Calculated properties

* VTe2H (R3m, No. 160), neutral v_V, 28-atom simulation cell, with respect to the elemental phases: LDA (remark: doubtful: it includes the strain energy of another functional's geometry) E_f 3.83 eV
* Ba2AuN2 (P-1, No. 2), neutral V_N, 30-atom simulation cell, with respect to the elemental phases: r2SCAN+D3(BJ)-ATM E_f 0.93 eV
* LaPdSn (P31m, No. 157), neutral Pd_Sn, 27-atom simulation cell, with respect to the elemental phases: HSE (remark: doubtful: it includes the strain energy of another functional's geometry) E_f 0.76 eV
* Bi2Sb2Se3Te3, neutral Sb_Te (3-fold site) in a sheet, 20-atom simulation cell, with respect to the elemental phases: LDA (remark: doubtful: it includes the strain energy of another functional's geometry) E_f 1.48 eV
* NbW3SSe7 (Pm), neutral Se vacancy (site 2 of 7), 24-atom cell, from the pure elements: r²SCAN (remark: doubtful: it includes the strain energy of another functional's geometry) E_f 3.27 eV
* Pt3S2Se2Te2 (C2/m), neutral Pt interstitial, 27-atom cell, from the pure elements: PET-OMAD-S (machine-learned potential) (remark: doubtful: it includes the strain energy of another functional's geometry) E_f 1.06 eV
* TaCo2Cu (P4/mmm, No. 123), neutral Cu_Co, 32-atom simulation cell, with respect to the elemental phases: GGA-PBEsol E_f 1.36 eV
* ordered In0.625Ga0.375As (Pm, No. 6), neutral V_As (site 5 of 8), 32-atom simulation cell, with respect to the elemental phases: GGA-PBEsol E_f 2.37 eV